- a-In–Ga–Zn–O with cation ratio In:Ga:Zn = 2:3:1, O atom (neighbours In at 2.04 Å (which has 5 O), In at 2.08 Å (6 O), In at 2.11 Å (6 O); 2.63 Å from the defect) at interstitial H (charge -1; as H on metal; nearest metals In at 1.8 Å, In at 2.1 Å, Ga at 2.9 Å, In at 3.0 Å and Ga at 3.4 Å): HSE06 on r²SCAN geometries (remark: such values missed their lab check; a learned potential made the glass; usually not the lowest form at this charge) quadrupole coupling C_Q of ¹⁷O 4.67 MHz, field-gradient asymmetry η 0.49
- a-In–Ga–Zn–O with cation ratio In:Ga:Zn = 1:4:1, O atom (bonded to 1 In and 2 Ga; 3.53 Å from the defect) at an O vacancy (charge 0; the missing O was bonded to 1 In and 2 Ga; nearest metals Ga at 1.3 Å, Ga at 1.7 Å, In at 2.5 Å, Ga at 3.1 Å and Ga at 3.4 Å): LAK on r²SCAN geometries (remark: such values missed their lab check; a learned potential made the glass) quadrupole coupling C_Q of ¹⁷O 3.31 MHz
- a-In–Ga–Zn–O with cation ratio In:Ga:Zn = 2:2:1, O atom (bonded to 2 In and 1 Ga at 1.89 to 2.09 Å), no defects, quench #6: HSE06 on r²SCAN geometries (remark: such values missed their lab check; a learned potential made the glass) quadrupole coupling C_Q of ¹⁷O 4.91 MHz
- non-crystalline InGaZnO₄ formed by cooling at 3 kelvin per picosecond, O atom (bonded to 3 Ga; 3.84 Å from the defect) at interstitial H (charge +1; as a hydroxyl; nearest metals Ga at 2.3 Å, Ga at 2.4 Å, In at 2.6 Å, Ga at 3.0 Å and Ga at 3.0 Å): r²SCAN (remark: such values missed their lab check; a learned potential made the glass) quadrupole coupling C_Q of ¹⁷O 4.71 MHz, field-gradient asymmetry η 0.34
- amorphous In-Ga oxide (In:Ga = 1:1), O atom (neighbours Ga at 1.99 Å (which has 4 O), In at 2.06 Å (5 O), In at 2.18 Å (6 O), In at 2.22 Å (7 O); 2.48 Å from the defect) at interstitial H (charge -1; as H on metal; nearest metals Ga at 1.7 Å, In at 2.0 Å, In at 2.7 Å, Ga at 3.0 Å and In at 3.6 Å): HSE06 on r²SCAN geometries (remark: such values missed their lab check; a learned potential made the glass; usually not the lowest form at this charge) quadrupole coupling C_Q of ¹⁷O -2.47 MHz, field-gradient asymmetry η 0.78
- amorphous oxide of In and Zn in the atomic ratio 1:3, O atom (bonded to 1 In and 4 Zn; 2.92 Å from the defect) at an O vacancy holding two H (charge 0; as two H on metals; the missing O was bonded to 1 In and 3 Zn; nearest metals Zn at 2.1 Å, Zn at 2.1 Å, Zn at 2.3 Å, In at 2.3 Å and Zn at 3.2 Å): LAK on r²SCAN geometries (remark: such values missed their lab check; a learned potential made the glass) quadrupole coupling C_Q of ¹⁷O 1.42 MHz
- amorphous In-Ga oxide (In:Ga = 1:5), O atom (bonded to 2 In and 1 Ga; 3.16 Å from the defect) at an O vacancy (charge +2; the missing O was bonded to 2 In and 2 Ga; nearest metals Ga at 2.0 Å, In at 2.4 Å, In at 3.0 Å, Ga at 3.1 Å and In at 3.3 Å): r²SCAN (remark: such values missed their lab check; a learned potential made the glass; includes a lasting rearrangement of the glass) quadrupole coupling C_Q of ¹⁷O 4.75 MHz, field-gradient asymmetry η 0.81
- amorphous Ga-Zn oxide (Ga:Zn = 1:2), O atom (bonded to 1 Ga and 2 Zn; 2.86 Å from the defect) at an O vacancy holding one H (charge -1; as H on metal; the missing O was bonded to 2 Ga and 1 Zn; nearest metals Ga at 1.6 Å, Ga at 1.7 Å, Zn at 2.1 Å, Zn at 2.6 Å and Zn at 3.5 Å): LAK on r²SCAN geometries (remark: such values missed their lab check; a learned potential made the glass; metals trap two of the electrons, and in HSE06 such forms are almost never as stable as charge +1) quadrupole coupling C_Q of ¹⁷O 4.78 MHz
- amorphous In-Zn oxide (In:Zn = 1:2), O atom (bonded to 4 Zn at 1.90 to 2.00 Å), defect-free, quenched sample 1: LAK on r²SCAN geometries (remark: such values missed their lab check; a learned potential made the glass) quadrupole coupling C_Q of ¹⁷O -1.66 MHz
- amorphous oxide of In and Ga in the atomic ratio 2:1, O atom (bonded to 2 In and 1 Ga; 3.45 Å from the defect) at an O vacancy holding one H (charge +1; as H on metal; the missing O was bonded to 3 In and 1 Ga; nearest metals In at 2.1 Å, Ga at 2.1 Å, In at 2.4 Å, In at 2.6 Å and In at 3.3 Å): LAK on r²SCAN geometries (remark: such values missed their lab check; a learned potential made the glass) quadrupole coupling C_Q of ¹⁷O 4.18 MHz
- a-In–Ga–Zn–O with cation ratio In:Ga:Zn = 4:2:3, O atom (bonded to 2 In and 2 Zn; 3.64 Å from the defect) at interstitial H (charge -1; as a hydroxyl; nearest metals In at 2.6 Å, In at 2.7 Å, In at 3.0 Å, Zn at 3.0 Å and In at 3.2 Å): LAK on r²SCAN geometries (remark: such values missed their lab check; a learned potential made the glass; metals trap two of the electrons, and in HSE06 such forms are almost never as stable as charge +1) quadrupole coupling C_Q of ¹⁷O 1.47 MHz
- amorphous oxide of In and Ga in the atomic ratio 3:1, O atom (bonded to 2 In and 1 Ga; 2.77 Å from the defect) at an O vacancy holding one H (charge +1; as H on metal; the missing O was bonded to 1 In and 2 Ga; nearest metals Ga at 1.7 Å, In at 2.2 Å, Ga at 2.4 Å, Ga at 2.7 Å and Ga at 3.5 Å): r²SCAN (remark: such values missed their lab check; a learned potential made the glass) quadrupole coupling C_Q of ¹⁷O 5.30 MHz, field-gradient asymmetry η 0.63
- a-In–Ga–Zn–O with cation ratio In:Ga:Zn = 10:1:1, O atom (bonded to 2 In and 1 Zn; 1.83 Å from the defect) at interstitial H (charge -1; as a hydroxyl; nearest metals In at 2.5 Å, In at 2.8 Å, In at 2.8 Å, Ga at 2.8 Å and Zn at 2.9 Å): HSE06 on r²SCAN geometries (remark: such values missed their lab check; a learned potential made the glass; it may ionize in a larger cell; metals trap two of the electrons, and in HSE06 such forms are almost never as stable as charge +1; includes a lasting rearrangement of the glass) quadrupole coupling C_Q of ¹⁷O -3.79 MHz
- amorphous Ga2O3, O atom (bonded to 3 Ga at 1.83 to 1.91 Å) (the lower in coupling of 2 such), defect-free, quenched sample 2: r²SCAN with semicore states (remark: such values missed their lab check; a learned potential made the glass) quadrupole coupling C_Q of ¹⁷O 5.61 MHz
- a-In–Ga–Zn–O with cation ratio In:Ga:Zn = 1:3:2, O atom (bonded to 1 Ga and 2 Zn; 2.71 Å from the defect) at interstitial H (charge +1; as a hydroxyl; nearest metals Zn at 2.2 Å, Zn at 2.4 Å, Ga at 2.4 Å, Zn at 2.5 Å and Zn at 2.5 Å): r²SCAN (remark: such values missed their lab check; a learned potential made the glass) quadrupole coupling C_Q of ¹⁷O 4.21 MHz, field-gradient asymmetry η 0.56
- a-In–Ga–Zn–O with cation ratio In:Ga:Zn = 5:1:3, O atom (bonded to 2 In and 2 Zn; 3.80 Å from the defect) at interstitial H (charge -1; as a hydroxyl; nearest metals Zn at 2.5 Å, Zn at 2.6 Å, Zn at 2.6 Å, In at 2.9 Å and In at 2.9 Å): HSE06 on r²SCAN geometries (remark: such values missed their lab check; a learned potential made the glass; metals trap two of the electrons, and in HSE06 such forms are almost never as stable as charge +1; includes a lasting rearrangement of the glass) quadrupole coupling C_Q of ¹⁷O 3.18 MHz